## ZrHf2S3Te3 (space group P3m1)
rVV10 results
bulk modulus B: 33 GPa

## Ti2NiAu intermetallic (space group P4mm)
DFT (PBEsol) results
bulk modulus B: 162 GPa

## CaB2C2 (space group Pnnm)
PET-OMAD-S (machine-learned potential) results
bulk modulus B: 116 GPa

## SrRhCoP2 (space group I-4m2)
hybrid DFT (HSE06) results
bulk modulus B: 102 GPa